Computed values

CdI2-type hafnium disulfide, nanosheet, 2-layer-thick film / rev-vdW-DF2 / ionization potential (IP): 6.56 eV
r-boron nitride / non-SCC DFTB+LJ (tight binding) / average electron effective mass: 0.79 m₀
C7Nb2Ta5 in C2/m / PET-MAD-S 1.6 (machine-learned potential) / formation enthalpy: -0.73 eV per atom
TiN (titanium nitride) in I4/mmm / PBE / ρ × λ parallel to the c axis: 6.029 10⁻¹⁶ Ω m²
Cu3Sn, (0001)-oriented film, ≈9 Å thick, Sn → Rh substitution at the outermost Sn sites / LDA / work function φ: 5.11 eV
Li2GeO3 in Cmc21, (110) surface, 14.3 Å film / PBEsol / E_vac − E_CBM: 2.63 eV
GaN4Sc3 in P-43m, neutral vacancy on the Sc sublattice (V(Sc)), supercell of 32 atoms / PBEsol / net spin magnetisation per cell: 3 μ_B / largest on-site spin moment: 0.404 μ_B
AlCu3In2O6 in C2/m / PBEsol / formation enthalpy: -1.46 eV per atom